Simulation summary

Compound; Symmetry; System; measured; Method; Remark; Result
BaTaSe₃; P6₃/mmc; (101̄0)-oriented surface, 18.4 Å film; -; r²SCAN; -; "average nearest-neighbour interatomic distance 2.772 Å; height difference between the highest and lowest nuclei in the film 16.88 Å; closest atom–atom distance 2.589 Å"
Hf₃Fe₂Cu; P4/mmm; -; -; r2SCAN+rVV10; -; density of electronic states g(E) within roughly 0.2 eV on either side of the Fermi level 0.429 states/eV per atom
AgCuGa₄; P4/mmm; substitutional Zn on the Ag site (ZnAg), 1 in 4; -; r²SCAN; -; density of electronic states g(E) within roughly 0.4 eV on either side of the Fermi level 0.280 states/eV per atom
CoNi₄; C2/m; (100)-oriented surface, 10.6 Å film; -; MEAM (force field); -; E_surf 1.96 J/m^2
InGa₂N₂As; Imm2; neutral missing Ga atom (VGa) (next to 4 N), 30-atom cell; -; r²SCAN; -; "average outward relaxation of the first-neighbor shell around the defect 0.291 Å; maximum displacement of a host atom from its unrelaxed position 1.265 Å"
BaAg₂; P6/mmm; (112̄0)-oriented surface, 12.0 Å film; -; r²SCAN; -; density of electronic states g(E) within roughly 0.2 eV on either side of the Fermi level 0.357 states/eV per atom
pyrochlore Lu2Ge2O7; Fd-3m; Sb substituting for Ge, 1 in 8; -; GGA-PBEsol; -; "theoretical max. energy gap near EF 2.559 eV; theoretical E_gap (HOMO-LUMO) 0.000 eV"
monteponite (cadmium oxide); -; neutral O self-interstitial (Oᵢ), 32-atom cell, O-rich; -; r²SCAN; -; E_form 1.67 eV
Au3Ag7; C2/m; (100) surface, 14.4 Å film; -; r2SCAN+SOC; -; density of electronic states g(E) within roughly 0.2 eV on either side of the Fermi level 0.307 states/eV per atom
Mg₃Rh₃In; R3̄m; -; -; LAK; doubtful: it includes the strain energy of another functional's geometry; E_f -0.51 eV per atom
Cd8Zn2SeS7Te2; C2; -; -; Stillinger-Weber (force field); -; volume 25.7 Å³/atom
Y₃Ir₂Pd; Cmmm; neutral Pd antisite on the Ir site (PdIr), 24-atom cell; -; r²SCAN; -; density of electronic states g(E) within roughly 0.4 eV on either side of the Fermi level 0.444 states/eV per atom
Ca2AgIn8; P4/mmm; -; -; HSE; -; density of electronic states g(E) within roughly 0.4 eV on either side of the Fermi level 0.380 states/eV per atom
Nb₂S; P4/nmm; -; -; rVV10; -; theoretical band gap 0.00 eV
Hf₄C₃S; R3̄m; neutral H interstitial (Hᵢ), 32-atom cell; -; HISS; -; density of electronic states g(E) within roughly 0.4 eV on either side of the Fermi level 0.209 states/eV per atom
PdZn3; I4/mmm; -; -; HSE; -; density of electronic states g(E) within roughly 0.4 eV on either side of the Fermi level 0.188 states/eV per atom
NbAuAl; P-6m2; -; -; HSE; -; density of electronic states g(E) within roughly 0.4 eV on either side of the Fermi level 0.443 states/eV per atom
Ca₃Pd₂Au; P4/mmm; (110)-oriented surface, 9.9 Å film; -; HSE12; doubtful: it includes the strain energy of another functional's geometry; E_surf 0.65 J/m^2
cubic BaMoO₃; -; substitutional As on the O site (AsO), 1 in 24; -; MS1; -; density of electronic states g(E) within roughly 0.4 eV on either side of the Fermi level 0.382 states/eV per atom
PtPdAgB; R3m; -; -; HSE; -; theoretical band gap 0.00 eV
Pt₅In; -; (010) slab, about 12 Å thick, with Ni for the outermost Pt; -; HSE; -; theoretical band gap 0.00 eV
WMoSe2Te2; C2/m; -; -; vdW-DF2; -; theoretical band gap 0.56 eV
Ca7CuPt2O12; C2; -; -; WC; -; maximum local spin moment 0.505 Bohr magnetons
Sc3Ag2Ga4; C2/m; (001) surface, 21.8 Å film; -; HISS; doubtful: it includes the strain energy of another functional's geometry; E_surf 1.17 J/m^2
Pd₅S₂; C2/c; -; -; r²SCAN; -; volume 15.2 Å³/atom
nickel selenide; -; (110) slab, about 9 Å thick, with Te for the outermost Se; -; BLYP; -; density of electronic states g(E) within roughly 0.2 eV on either side of the Fermi level 0.963 states/eV per atom
Ti3Co2Cu; -; (110) film, about 8 Å thick, with Rh for the outermost Co; -; GGA-PBEsol; -; net magnetic moment μ 0.05 μB/atom
MgO; P63mc; (10-10) surface, 11.3 Å film; MgO (Fm-3m): ionisation energy = 6.7 eV (MIES); BEEF-vdW; -; IP 5.14 eV
Hf₃Zr₄N₇; C2/m; neutral C interstitial (Cᵢ), 42-atom cell, from the pure elements; -; HSE; doubtful: it includes the strain energy of another functional's geometry; E_form 3.89 eV
ordered CoPTe₀.₂₅Se₀.₇₅; Pc; -; -; WC; doubtful: it includes the strain energy of another functional's geometry; enthalpy of mixing ΔH_mix from the Pbca end members CoPSe and CoPTe 19.12 meV/atom
CdPb₃Ta₄O₁₄; R3̄m; -; -; HSE; -; volume 13.7 Å³/atom
ScPd₁₄Au; P4/mmm; neutral missing Pd atom (VPd) (site 2 of 5), 32-atom cell; -; r²SCAN; -; density of electronic states g(E) within roughly 0.4 eV on either side of the Fermi level 1.215 states/eV per atom